V$_{5}$W$_{3}$O$_{20}$ [P1, triclinic]; r2SCAN+U; ρ$_{calc}$: 5.27 g cm⁻³; energy relative to the most stable decomposition products: 26 meV atom⁻¹ [expt.: V5W3O20 (monoclinic, R-Nb2O5 type, C2/m): density 5.21 g/cm³ (X-ray density)]
Mg$_{8}$HgCd$_{3}$Zn$_{4}$S$_{16}$ [I$\bar{4}$m2, tetragonal]; r2SCANh; theoretical band gap: 3.2 eV
Ho$_{3}$GaO$_{6}$ [Cmc2$_{1}$, orthorhombic], (110) surface; the study of adsorption in HSE06 (starting from r2SCAN's structures) (remark: at this coverage); DFT-HSE06 adsorption energy of atomic hydrogen: 1.12 eV
Zr$_{3}$CdO [Cmcm, orthorhombic], (131) surface; DFT-r2SCAN; surface energy σ: 1.7 J/m^2
MgIn8Ga16Al6TeO48 [C2], no spin; r2SCANh; formation enthalpy: -2.2 eV atom⁻¹
TeSeO$_{4}$ [Ima2, orthorhombic]; r2SCANh; net magnetization: 0.0 μB/atom
Cu$_{2}$HgSiTe$_{3}$Se [Cm, monoclinic], (010) surface; DFT-r2SCAN (remark: on (010), next to Cu, Hg and Te); r2SCAN energy of H$_{2}$ fragments coadsorbed on neighboring sites: 0.52 eV
MnNi$_{4}$Zn$_{3}$ [R$\bar{3}$m, rhombohedral]; DFT-r2SCAN; ρ$_{calc}$: 8.58 g cm⁻³; energy relative to the most stable decomposition products: 16 meV atom⁻¹; crystal binding energy relative to isolated atoms: 3.53 eV atom⁻¹; D(E$_{F}$): 0.29 per eV per atom
Ag$_{16}$Be$_{7}$NiGe$_{8}$S$_{32}$ [C2, monoclinic]; DFT-r2SCAN; cell volume per atom: 20 Å³ per atom
BaIr2Sb2 [P21/m], (100) surface; the study of adsorption in HSE06+D4 (starting from r2SCAN's structures); O adsorption energy (HSE06+D4): 0.17 eV; C adsorption energy (HSE06+D4): 2.61 eV; HSE06+D4 adsorption energy difference (C minus O): 2.45 eV
SmSnF$_{7}$ [P2$_{1}$/c, monoclinic]; DFT-HSE06 (remark: 4f levels left out); theoretical band gap: 7.7 eV
Mg4TeSe2S [P-4m2], Na on Mg's site; r2SCAN+rVV10, against HSE06's band edges; energy of the defect's acceptor level (E$_{VBM}$ = 0): 1.06 eV; deepest defect level measured from the nearest band edge: 1.06 eV
Zn$_{5}$Te$_{4}$Se [Imm2, orthorhombic], (100) surface; r2SCAN+rVV10; VBM depth below vacuum: 5.5 eV
LaIn$_{7}$Se$_{20}$ [Cm, monoclinic], (20$\bar{1}$) surface; r2SCAN+rVV10; surface energy σ: 0.2 J/m^2
YbBi$_{2}$ [Cmcm, orthorhombic]; r2SCAN+rVV10; formation enthalpy: -0.7 eV atom⁻¹
La$_{2}$ZnO$_{4}$ [Cmce, orthorhombic]; DFT-HSE06; theoretical band gap: 3.5 eV